Simulation summary

When Co₃OF₅ (P-1, triclinic) is calculated with r2SCAN+U, the closest Co–O contact distance is 1.74 Å and the closest Co–F contact distance is 1.97 Å.